Computed values

Calculations on a bilayer of GaSe-type GaInS2 (S-Ga-In-S from the bottom) sliding from AbbA BaaB to AbbA CbbC stacking (sites lettered from the bottom, anions in capitals) with rev-vdW-DF2 (remark: not checked against measurements; this method probably binds layers somewhat too strongly) yield an interlayer binding energy (in AbbA CbbC stacking) of 15.79 meV/Å², a sliding barrier (out of AbbA CbbC stacking) of 15.99 meV per unit cell, a sliding barrier per area (out of AbbA CbbC stacking) of 1.324 meV/Å² and a sliding barrier (out of AbbA BaaB stacking) of 14.38 meV per unit cell.
Calculations on the bilayer of one GaSe-type InS layer on one polar α-In2Se3-type Ga2Se3 layer (1×1/1×1 supercell, strain on the polar layer, polarization pointing toward GaSe-type InS, which sits on the polar layer's fourfold-coordinated side) with rev-vdW-DF2 (remark: not checked against measurements; sensitive to the choice of valence shells) yield an interlayer binding energy of 16.03 meV/Å² and an interlayer spacing between the facing atomic planes of 2.990 Å.